Compound	Symmetry	System	Method	Theoretical lowest direct bandgap [eV]
VTlCs<sub>2</sub>Se<sub>4</sub>	#121	-	HISS	2.920
Zn<sub>4</sub>HgSe<sub>2</sub>Te<sub>3</sub> (11-20)	#160	t<sub>film</sub> = 4.2 Å	HISS	3.182